First-principles data

r2SCAN run on C interstitial near the SiO₂/4H-SiC(112̄0) interface, 0.7 Å into the amorphous SiO2 from interface 2, bonded to 1 C + 1 O at charge +2, bonded to 1 C + 1 O + 1 Si at charge -2 (remark: one site in one model; a metastable level in HSE06; the same calculation in HSE06 missed its lab check) finished: transition level above valence band of 4H-SiC (+2/+1) = 1.23 eV, transition level above valence band of 4H-SiC (+1/0) = 0.04 eV